- InGaS2 (space group P-3m1), sheet, 3 layers: HSEsol (remark: doubtful) electron affinity 4.13 eV
- (11-20)-oriented ordered AlP$_{0.5}$As$_{0.5}$ surface (space group No. 160), d$_{slab}$ = 7.9 Å: SevenNet-0 (machine-learned potential) surface energy 0.69 J/m2
- TiMo, (010) film, about 9 Å thick ({110} on the underlying cubic axes), with Cu for the outermost Ti: GGA-PBEsol work function 4.35 eV
- Heusler LiAg2Sn (space group Fm-3m), (110) surface, 4.6 Å film: GGA-PBEsol work function 3.98 eV
- (100)-oriented LiSbTe$_2$ surface (space group No. 113), d$_{slab}$ = 11.0 Å: HSE (remark: doubtful: the cell's symmetry or starting geometry may have kept it from a lower structure) electron affinity 4.64 eV
- AlAs$_2$In$_5$P$_4$ (space group No. 8), $\mathrm{Ge_{P}}$ (site 2 of 3), site fraction 1/12: PET-OMat-S (machine-learned potential) substitution energy 1.28 eV
- ordered Mg$_{0.5}$Hg$_{0.5}$Se$_{0.25}$S$_{0.75}$ (space group No. 42), $\mathrm{Sb_{S}}$ (site 1 of 2), site fraction 1/12: r²SCAN lattice constant a 8.364 Å, lattice constant b 8.311 Å, lattice constant c 11.82 Å, mean distance from the doped site to its 4 nearest neighbours 2.740 Å, change in volume per atom 2.280 %
- Al$_2$Cu (space group No. 164): GGA-PBE density of states within about 0.4 eV of the Fermi level 0.273 states/eV per atom